formula & case & method & remark & ¹H isotropic hyperfine coupling a_iso averaged over 29 sites [MHz] & minimum isotropic ¹H HFCC across 29 sites [MHz] & maximum isotropic ¹H hyperfine coupling constant over 29 sites [MHz] & 1σ spread in A_iso(¹H) across 29 sites [MHz] & isotropic ¹H hyperfine coupling, mean over the 4 sites where it's bonded to 1 Ga [MHz] & isotropic ¹H hyperfine coupling, mean over the 3 sites where it's bonded to 2 Ga [MHz] \\
\hline
InGaZnO4 in a low-density amorphous state at 5.24 g/cm³ & H that isn't a hydroxyl's at an O vacancy holding one H (charge 0; with one electron trapped on metals) & HSE06 on r2SCAN geometries & not checked against measurements; a learned potential made the glass; such forms are almost never the stable ones; some sites may ionize in a larger cell; some sites aren't minima in HSE06; some sites have a separate and much higher structure than the next lower charge's & 53 & 4.0 & 335 & 66 & 28 & 54 \\